Calculated properties

According to transition-state theory on rev-vdW-DF2//r2SCAN+rVV10, the reaction O-H* + MoO2Cl2 → O-MoO2Cl* + HCl at a full inhibitor layer of pivalic acid (bound by tBuCOOH + OH* → C5H9O2* + H2O; 2.8 per nm²), less one molecule per cell, on amorphous SiO2 with 4.1 OH/nm² (supercell area 1.45 nm², p_gas = 10 Pa) (remark: not checked against measurements; one patch of a glass that a learned potential made; the slab has a lower form; with estimated vibrations) has a log10 of the net rate per site in s⁻¹ at 250 °C, for this reaction in the absence of competing ones of -3.3, a log10 of the net rate per site in s⁻¹ at 400 °C, for this reaction in the absence of competing ones of -2.8 and a log10 of the net rate per site in s⁻¹ at 550 °C, for this reaction in the absence of competing ones of -2.5.
At the HISS level, N-decorated O vacancy near the interface of amorphous Al2O3 on amorphous In3GaZn2O8 (depth in a-In3GaZn2O8 = 0.6 Å, relative to interface 2) (remark: one site in one model; the glass itself may hold the carrier; the same calculation in HSE06 missed its lab check) shows a (0/-1) charge transition level above the a-In3GaZn2O8 VBM of 2.33 eV.
According to GGA-PBEsol, wurtzite GaN with In on 4.17% of the cation sites (stress-free, one quasi-random Ga46In2N48 cell, single domain) (remark: the same calculation in r2SCAN+rVV10 missed its lab check) has a piezoelectric coefficient d33 of 2.8 pm/V, a piezoelectric coefficient d31 of -1.5 pm/V, a piezoelectric coefficient d15 of -3.4 pm/V and a d33,f of a substrate-clamped film along the c axis of 2.07 pm/V.
At the r2SCAN-D4/SMD//B3LYP-D4 level, the aqueous cleavage of the Si-F bond of Si(OSiH3)3-F (a cluster model of fluorinated SiO2) by HO2⁻ (keeping its O-O bond) (3 extra explicit H2O, [etchant] = 1 M, associative pathway) (remark: this method missed its lab check; the change with temperature is unreliable) shows a log₁₀(k_TST/s⁻¹) per bond (80 °C, [etchant] = 1 M) of 7.4.
At the HSE06 on r2SCAN geometries level, an In atom (neighbours O at 2.05, 2.10, 2.10, 2.20 and 2.20 Å; nearest metal Zn at 2.98 Å; 5.02 Å from the defect) at an O vacancy (charge +1; the missing O was bonded to 3 In and 1 Ga; nearest metals In at 2.0 Å, In at 2.2 Å, In at 2.3 Å, Ga at 2.9 Å and Zn at 3.2 Å) in amorphous oxide with a metal composition of In:Ga:Zn = 3:1:2 (remark: a learned potential made the glass; this form is never the stable one in HSE06) shows a s-orbital spin population in the atom's PAW sphere of 0.001 electrons, a n_p↑ − n_p↓ within the atomic PAW sphere of 0.001 electrons and a d spin density integrated over the atom's PAW sphere of 0.000 electrons.
At the r2SCAN-D4/SMD//B3LYP-D4 level, the scission by HF(aq) with CH3COOH(aq) of the Si–N bond in the SiF3-N(SiH3)2 cluster model of SiN_x (3 additional explicit water molecules, 1 M preassociated etchant, associative pathway) (remark: this method missed its lab check) shows a Gibbs free energy change for forming the third intermediate (adduct) from the isolated reactants at 25 °C of -29.5 kJ/mol, a Gibbs free energy change from the separated reactants to the fourth intermediate (an adduct) at 25 °C of -24.0 kJ/mol, a Gibbs free energy of the fifth transition state (Si–N bond cleavage) relative to the separated reactants at 25 °C of -14.4 kJ/mol and a Gibbs free energy of the product complex relative to the separated reactants at 25 °C of -39.1 kJ/mol.
According to r2SCAN+rVV10, a full inhibitor layer of pentanenitrile (bound by BuCN + H* → C5H10N*) on amorphous Al2O3 with 7.2 OH/nm² (A = 1.11 nm², θ = 4.5 molecules nm⁻²) (remark: one patch of a glass that a learned potential made; sensitive to the site; some protons have moved; the slab has a lower form; this layer may not form) has a mean carbon-oxygen bond length to the surface of 1.34 Å, a mean charge of a molecule's largest adsorbed fragment from Bader analysis of 0.73 e and a change in the surface-normal dipole moment per cell compared with the uninhibited surface, positive if its positive end is on the vacuum side of 0.13 e Å.
According to HSE06 on r2SCAN+rVV10 geometries, a substrate-free HfO2 film 7 cation layers thick, cut parallel to the (011) plane of the non-polar Pbcn crystal (indexed with a = 4.9 Å, b = 5.7 Å, c = 5.2 Å, no adsorbates) (remark: this method missed its lab check; the k-mesh can miss a band edge) has an IE from the bulk valence band edge (two-face mean) of 8.72 eV.
According to a collision-limit estimate on r2SCAN-D4//PBE0-D3(BJ), the gas-phase reaction [InCl3]2 → 2 InCl3 (remark: not checked against measurements) has a log10 k_∞ (s⁻¹), upper bound, 200 °C of 4.4, a log10 k_∞ (s⁻¹), upper bound, 300 °C of 6.9 and a log10 k_∞ (s⁻¹), upper bound, 400 °C of 8.6.
According to B2GP-PLYP-D3(BJ)//ωB97X-D3(BJ), gaseous SiHF3 (name: trifluorosilane) has a vertical IE of 14.39 eV and a first adiabatic ionization energy of 12.81 eV.
At the r2SCAN+rVV10 level, the reaction Si-O + HF → Si-F + H-O of one molecule with one Si-O bond in amorphous-phase Hf2Si2O5N2 (at one 1.59 Å bond picked as typical, with the attacked Si bonded to 2 O and 2 N, and the leaving O to 1 Si and 1 Hf at an angle of 171° to the bond) (remark: a learned potential made the glass; other bonds change too; rough, as the saddle's unstable mode wasn't resolved; the attacked bond doesn't fully break) shows a ZPE correction to the barrier measured from the separated reactants (free gas and empty glass) of 0.06 eV.
According to ωB97M-V//ωB97X-D3(BJ), gaseous In(O2CH)2 (name: bis(formato)indium) has an In(5s) character of the attached electron's orbital at the anion's equilibrium geometry of 49 %, an O(2p) character of the attached electron's orbital at the anion's equilibrium geometry of 25 %, an In(5p) character of the attached electron's orbital at the anion's equilibrium geometry of 19 % and a r.m.s. radius of the attached electron's orbital in the geometry-optimised anion of 2.1 Å.
At the ωB97M-V//r2SCAN+rVV10 level, the reaction Zn(CH3)2(g) → ZnCH3* + CH3* (dissociative adsorption; ZnCH3 goes to the As atom and CH3 to the Ga atom) at a threefold atom at the trench's edge and the dimer atom that it bears (bare Ga and bare As) on clean GaAs(001)-β2(2×4) (2.55 nm² cell) (remark: not checked against measurements) shows an E_ads of the unreacted molecule (negative = bound) of -0.48 eV and an overall reaction energy, from the separated reactants to the product of -1.42 eV.
At the r2SCAN+rVV10//rev-vdW-DF2 level, MoCl4 on NH-precovered Mo(110) (10.7 NH/nm²) (periodic surface cell of 1.12 square nanometres) (remark: the same calculation in rev-vdW-DF2 missed its lab check on clean surfaces; the layer rearranges into a higher form than its reference, and a lower one may exist; an adsorbed state may be short-lived) shows a chemisorption or physisorption energy (negative if bound) of -2.50 eV.
According to RPBE on PBEsol geometries, Ge_Cu at the 60° 1/2⟨110⟩ dislocation in Cu (space group Fm-3m, No. 225) (b = 1/2⟨110⟩, line direction ⟨110⟩, slip plane (111), defect spacing of 7.6 Å along the line) (remark: the same calculation in r2SCAN missed its lab check) has a dislocation binding energy E_b (E_b > 0 means attraction) of 0.10 eV.
According to HISS, an N-Ga2Al dangling bond near the polar Al0.25Ga0.75N/Si3N4 interfaces (0.8 Å into the Al0.25Ga0.75N from interface 2, the N face, (000-1), of Al0.25Ga0.75N against Si3N4, total charge +1, reaction: N-H + H on an anion → bare N + H2) (remark: one path at one site in one model; an end point may not be fully relaxed; more than one step, with one saddle converged; the path dips below its start; a lower spin state wasn't relaxed; not checked against measurements) has an activation energy of the forward reaction of 6.14 eV.
At the r²SCAN level, a Ga atom (bonded to 4 O; 3.26 Å from the defect) at an O vacancy holding two H (charge +2; as one H on metal and a hydroxyl; the missing O was bonded to 1 In, 1 Ga and 2 Zn; nearest metals In at 1.8 Å, Zn at 2.0 Å, Zn at 2.2 Å, Ga at 2.4 Å and Zn at 3.6 Å) in amorphous In-Ga-Zn oxide (In:Ga:Zn = 2:1:1) (remark: not checked against measurements; a learned potential made the glass; without the cell's charged background, about 0.2 eV higher per unit of positive charge; with the core hole its sign may differ) shows an initial-state chemical shift of the Ga 1s binding energy from its mean in the defect-free film of 0.24 eV and a Ga 1s BE shift (initial state only, same atom, defective minus pristine) of 0.34 eV.
According to B2GP-PLYP-D3(BJ)//ωB97X-D3(BJ), the Cl⁻ + TaFCl⁺ ion-pair channel of gas-phase TaFCl2 under electron impact (remark: not checked against measurements; a ground state's spin is unsure) has a 0 K thermochemical limit for the reaction of 9.27 eV.
According to transition-state theory with Eckart tunneling on ωB97M-V//ωB97X-D3(BJ), the gas-phase reaction HCl + cyclo[OSiH2OSiH2OSiH2OSiH2] → HOSiH2OSiH2OSiH2OSiH2Cl (second reactant: a molecular model of a siloxane ring of four Si; surface modeled: silica) (remark: not checked against measurements; part of the path wasn't followed, so the barrier may be higher) has a log₁₀ of the rate coefficient in cm³ molecule⁻¹ s⁻¹ at 100 °C in the high-pressure limit of -25.0, a log₁₀ of the rate coefficient in cm³ molecule⁻¹ s⁻¹ at 200 °C in the high-pressure limit of -22.5, a log₁₀ of the rate coefficient in cm³ molecule⁻¹ s⁻¹ at 300 °C in the high-pressure limit of -20.8 and a log₁₀ of the rate coefficient in cm³ molecule⁻¹ s⁻¹ at 400 °C in the high-pressure limit of -19.6.
According to r²SCAN, W on Ru's site in amorphous Ru80P20 (mean over sites) (remark: not checked against measurements; a learned potential made the glass) has a substitution energy relative to bulk W and bulk Ru of -0.36 eV.
At the r²SCAN level, vacancy-assisted diffusion of substitutional tin on lanthanum sites in hexagonal La2O3 (space group P-3m1, No. 164) (path: the lowest for long-range travel within one plane, charge -2) (remark: not checked against measurements) shows a migration energy ΔE_m of 1.48 eV.
According to rev-vdW-DF2, the reaction step RhCl(CO)2* + Al(CH3CH(CH2)CH3)3* → Rh(CO)2* + Al(CH3CH(CH2)CH3)3Cl* on RhAl(110) with both Al and Rh in the terminating layer (remark: this method puts whole depositions too far uphill) has a ΔE_rxn (species adsorbed separately) of -0.36 eV.
According to r²SCAN, an In atom (bonded to 5 O; 2.01 Å from the defect) at an O vacancy (charge +2; the missing O was bonded to 4 In; nearest metals In at 2.0 Å, In at 2.2 Å, In at 2.5 Å, Ga at 3.2 Å and In at 3.5 Å) in a-InGaO (In:Ga = 1:2) (remark: not checked against measurements; a learned potential made the glass; includes a lasting rearrangement of the glass; without the cell's charged background, about 0.2 eV higher per unit of positive charge; with the core hole its sign may differ) has an initial-state chemical shift of the In 1s binding energy from its mean in the defect-free film of 0.00 eV and an In 1s BE shift (initial state only, same atom, defective minus pristine) of 0.19 eV.
At the LAK on r2SCAN geometries level, an O atom (bonded to 2 Ga and 1 Zn; 3.09 Å from the defect) at an O vacancy holding one H (charge +1; as H on metal; the missing O was bonded to 3 Ga; nearest metals Ga at 2.0 Å, Ga at 2.4 Å, Ga at 2.5 Å, Ga at 3.1 Å and Zn at 3.5 Å) in a-GaZnO (Ga:Zn = 5:1) (remark: such values missed their lab check; a learned potential made the glass) shows a ¹⁷O QCC (C_Q) of 4.77 MHz.